RPBE gives an isolated H adatom on Ni(100) a distance to the nearest Ni atom (at the easiest hop's saddle) of 1.64 Å, a height above the clean surface's outermost atom (at the easiest hop's saddle) of 0.99 Å, a Bader charge (at the easiest hop's saddle) of -0.25 e and a magnitude of its Hirshfeld spin moment (at the easiest hop's saddle) of 0.01 μB.